Calculated properties

Cu1 Fe1 O1 Se1 (11-20) in P3m1, trigonal, 5.2 Å film by DFT (PBE) (remark: not the ground state) -> surface energy 0.07 J/m2
beta-silicon nitride (0001), 4.4 Å film by PET-OMat-S (machine-learned potential) -> surface energy 2.82 J/m2; vs experiment: Si3N4 (phase not stated): mean surface energy 1.8 J/m² (powder, clean, not oxidised)
Li3 Mg2 (0 0 1) in C2/m, monoclinic, 8.9 Å film by DFT (PBE) -> surface energy 0.70 J/m2
Hf1 Mo1 N2 O2 (1 1 0) in C2/m, monoclinic, 11.2 Å film by LAK (remark: doubtful: it includes the strain energy of another functional's geometry) -> surface energy 0.54 J/m2
oP10-iron tetraboride (0 1 0), 5.3 Å film by r²SCAN+rVV10 (remark: doubtful: it includes the strain energy of another functional's geometry) -> surface energy 4.24 J/m2
lithium chloride (11-20) in P63mc, hexagonal, 9.8 Å film by PBE+D3(BJ) (remark: doubtful: it includes the strain energy of another functional's geometry) -> surface energy 0.34 J/m2
gold (1 1 1), 21.6 Å film by DFT (PBE) -> surface energy 0.72 J/m2; vs experiment: Au (Fm-3m): mean surface energy 1.41 J/m² (near melting point)
alpha-cristobalite SiO2 in P41212, (001) surface, 7.1 Å film by DFT (PBE) -> surface energy 1.88 J/m2; vs experiment: SiO2 (phase not stated): mean surface energy 0.307 J/m² (silica)
β-TaNO in P21/c, (001) surface, 5.1 Å film by r2SCAN meta-GGA (remark: doubtful: it includes the strain energy of another functional's geometry) -> surface energy 1.63 J/m2
Al1 Ga1 N2 (11-20) in P3m1, trigonal, 4.8 Å film by r2SCAN meta-GGA -> surface energy 2.31 J/m2
Pt2Mo-type VNi2 (0 0 1), 3.8 Å film by DFT (PBEsol) -> surface energy 3.10 J/m2
Ag2 Sc1 (1 0 0) in I4/mmm, tetragonal, 3.6 Å film by PET-OMAD-S (machine-learned potential) -> surface energy 1.57 J/m2
C1 Ge2 Si1 (1 0 0) in Pmn21, orthorhombic, 9.3 Å film by DFT-LDA (remark: doubtful: it includes the strain energy of another functional's geometry) -> surface energy 1.54 J/m2
Al1 In1 Sb2 (11-20) in R3m, rhombohedral, 9.1 Å film by PET-OMAD-S (machine-learned potential) -> surface energy 0.48 J/m2
Al5 As4 P1 (1 0 0) in I-4m2, tetragonal, 8.0 Å film by DFT-LDA (remark: doubtful: it includes the strain energy of another functional's geometry) -> surface energy 0.98 J/m2
wurtzite-derived β-copper gallium oxide (1 0 0), 10.7 Å film by r2SCAN meta-GGA -> surface energy 0.92 J/m2
Ba2 Cl1 P1 (11-20) in R-3m, rhombohedral, 11.4 Å film by DFT-LDA -> surface energy 0.71 J/m2
NiSi2 in Fm-3m, (111) surface, 9.3 Å film by DFT-LDA (remark: doubtful: it includes the strain energy of another functional's geometry) -> surface energy 1.33 J/m2
rock-salt scandium monocarbide (0 0 1), 4.6 Å film by r2SCAN meta-GGA -> surface energy 1.47 J/m2
Ge1 Ni2 Si1 (1 1 0) in Pmm2, orthorhombic, 9.1 Å film by r2SCAN meta-GGA (remark: doubtful: it includes the strain energy of another functional's geometry) -> surface energy 0.88 J/m2
Li2Sr2CTe in Pmn21, (100) surface, 6.2 Å film by PBE+D3(BJ) (remark: doubtful: it includes the strain energy of another functional's geometry) -> surface energy 0.47 J/m2
rutile vanadium dioxide (1 0 0) in P42/mnm, tetragonal, 4.5 Å film by DFT (PBEsol) -> surface energy 0.83 J/m2
BaClBr in P4/nmm, (100) surface, 7.4 Å film by SCAN (remark: doubtful: it includes the strain energy of another functional's geometry) -> surface energy 0.31 J/m2
Ge2 Ni1 Pt1 (1 0 0) in Pmn21, orthorhombic, 7.3 Å film by optB88-vdW (remark: doubtful: it includes the strain energy of another functional's geometry) -> surface energy 1.36 J/m2